Sr3La4O9 in R3, neutral O vacancy (site 3 of 3), 32-atom cell, from the pure elements by PBEsol -> defect formation energy 6.07 eV
Cu₂Zr₂GeSiAs₂ in P4̄m2, No. 115, neutral Zr vacancy (VZr), 32-atom supercell, referenced to the pure elements by r2SCAN -> defect formation energy 4.28 eV
BaNa₄As₂ in R3̄m, No. 166, neutral As vacancy (VAs), 28-atom supercell, referenced to the pure elements by MACE-MPA-0 (machine-learned potential) -> defect formation energy 2.31 eV
NiNbTi in Ima2, No. 46, neutral Nb vacancy (VNb), 24-atom supercell, referenced to the pure elements by HSE06 (remark: doubtful: it includes the strain energy of another functional's geometry) -> defect formation energy 2.54 eV
NiRh₄ in I4/mmm, No. 139, neutral Rh vacancy (VRh) (next to 4 Ni and 8 Rh), Rh-rich environment, 25 atoms per supercell by HSE06 (remark: doubtful: it includes the strain energy of another functional's geometry) -> defect formation energy 1.89 eV
Ca6InO8 in Fm-3m, neutral Kr interstitial, 30-atom cell, from the pure elements by HSE06 (remark: doubtful: it includes the strain energy of another functional's geometry) -> defect formation energy 1.91 eV
CoLa₂MgC in P4/mmm, No. 123, neutral C self-interstitial (Cᵢ), 30-atom supercell, referenced to the pure elements by PET-OMat-S (machine-learned potential) -> defect formation energy -0.32 eV
SiGe₃C₄ in Cm, No. 8, neutral Ge-on-C antisite defect (GeC) (site 2 of 4), 32-atom supercell, referenced to the pure elements by AM05 (remark: doubtful: it includes the strain energy of another functional's geometry) -> defect formation energy 3.63 eV
In₂AuLa₃Mg₃ in P31m, No. 157, neutral La vacancy (VLa), 27-atom supercell, referenced to the pure elements by r2SCAN+SOC -> defect formation energy 3.22 eV
AuRbCsP in P2₁/m, No. 11, neutral P vacancy (VP), 32-atom supercell, referenced to the pure elements by PBEsol -> defect formation energy 2.60 eV
Sn₂AlY in P4/mmm, No. 123, neutral Y-on-Sn antisite defect (YSn), 32-atom supercell, referenced to the pure elements by TPSS (remark: doubtful: it includes the strain energy of another functional's geometry) -> defect formation energy -0.11 eV
Al₃Ga₂PAs₄ in R3m, No. 160, neutral As-on-P antisite defect (AsP), 70-atom supercell, referenced to the pure elements by PBEsol -> defect formation energy 0.13 eV
Mo₂S₃Te in P2/m, No. 10, neutral S vacancy (VS) (site 3 of 3), 24-atom supercell, referenced to the pure elements by r2SCAN+D3(BJ)+SOC -> defect formation energy 3.34 eV
SnPbSeTe in P2/m, No. 10, neutral Pb-on-Sn antisite defect (PbSn), 32-atom supercell, referenced to the pure elements by WC (remark: doubtful: it includes the strain energy of another functional's geometry) -> defect formation energy -0.12 eV
Al₄GaCu₇ in P1̄, No. 2, neutral Ga-on-Al antisite defect (GaAl) (next to 4 Al and 8 Cu), 24-atom supercell, referenced to the pure elements by r2SCAN -> defect formation energy 0.32 eV
AgSbTe2 in P-3m1, neutral Te-on-Ag antisite (site 1 of 2), 36-atom cell, from the pure elements by PET-OMat-S (machine-learned potential) -> defect formation energy -0.01 eV
La2TiIr4P3 in P-4m2, neutral La-on-Ir antisite (site 3 of 3), 30-atom cell, from the pure elements by SevenNet-0 (machine-learned potential) -> defect formation energy 2.29 eV
Zn₄S₂SeTe in P4̄m2, No. 115, neutral Se vacancy (VSe), 32-atom supercell, referenced to the pure elements by HSE06 -> defect formation energy 3.90 eV
ScRuFe2C in P4/mmm, neutral Fe vacancy, 30-atom cell, from the pure elements by PBEsol -> defect formation energy 1.25 eV
Mo₃W₃Ta₂ in Pmm2, No. 25, neutral Ta vacancy (VTa) (next to 4 Mo, 4 Ta and 6 W), 32-atom supercell, referenced to the pure elements by r2SCAN -> defect formation energy 4.48 eV
PtRh₃Sr₂ in R3̄m, No. 166, neutral Rh-on-Pt antisite defect (RhPt), 24-atom supercell, referenced to the pure elements by vdW-DF-cx (remark: doubtful: it includes the strain energy of another functional's geometry) -> defect formation energy 1.17 eV
Al₁₁RhCa in P1̄, No. 2, neutral Al vacancy (VAl) (next to 8 Al and 2 Rh), 26-atom supercell, referenced to the pure elements by r2SCAN+SOC (remark: doubtful: it includes the strain energy of another functional's geometry) -> defect formation energy 0.42 eV
BiSn₃Ag₄Ba₂ in P4̄m2, No. 115, neutral Ag-on-Sn antisite defect (AgSn) (5-fold site), 30-atom supercell, referenced to the pure elements by HSE06 (remark: doubtful: it includes the strain energy of another functional's geometry) -> defect formation energy 0.73 eV
SnGe3Si2N8 in C2/m, neutral N vacancy (next to 1 Ge, 2 Si and 1 Sn), 28-atom cell, from the pure elements by PBEsol -> defect formation energy 2.23 eV
In₈As₇Sb in P4̄m2, No. 115, neutral As vacancy (VAs) (site 1 of 3), 32-atom supercell, referenced to the pure elements by HSE06 (remark: doubtful: it includes the strain energy of another functional's geometry) -> defect formation energy 3.23 eV
SnSi₃C in C2/m, No. 12, neutral Si vacancy (VSi) (next to 1 C), 30-atom supercell, referenced to the pure elements by BLYP (remark: doubtful: it includes the strain energy of another functional's geometry) -> defect formation energy -2.49 eV
YSc2GaN4 in Pm, neutral Y-on-Ga antisite, 32-atom cell, from the pure elements by LDA (remark: doubtful: it includes the strain energy of another functional's geometry) -> defect formation energy -3.17 eV
AlK₃O₃ in C2/m, No. 12, neutral K vacancy (VK) (site 2 of 3), 28-atom supercell, referenced to the pure elements by r2SCAN -> defect formation energy 3.37 eV
Mo₃Ti₅N₄ in Pmm2, No. 25, neutral N vacancy (VN) (next to 5 Mo and 1 Ti), 24-atom supercell, referenced to the pure elements by r2SCAN+SOC (remark: doubtful: it includes the strain energy of another functional's geometry) -> defect formation energy 1.80 eV
WPt6In in P4/mmm, neutral Pt vacancy (next to 4 In and 8 Pt), 32-atom cell, from the pure elements by MS1 (remark: doubtful: it includes the strain energy of another functional's geometry) -> defect formation energy 0.73 eV
RhIr₄Y₂B₄ in Fmmm, No. 69, neutral Rh-on-Ir antisite defect (RhIr) (site 1 of 2), 33-atom supercell, referenced to the pure elements by MACE-MPA-0 (machine-learned potential) -> defect formation energy -0.11 eV
Sn₂Al₃RhY₃ in P31m, No. 157, neutral Y self-interstitial (Yᵢ), 27-atom supercell, referenced to the pure elements by PBEsol (remark: doubtful: a label or description may not fit the structure that was computed) -> defect formation energy 3.34 eV